crystal & method & remark & E$_f$ (vs. CH$_4$(g), H$_2$(g)) [eV] \\
\hline
cyclo-CCCH$_2$CH$_2$CCCH$_2$CH adsorbed on Ir(211) & optB88-vdW//rev-vdW-DF2 & the same calculation in rev-vdW-DF2 missed its lab check & 6.98 \\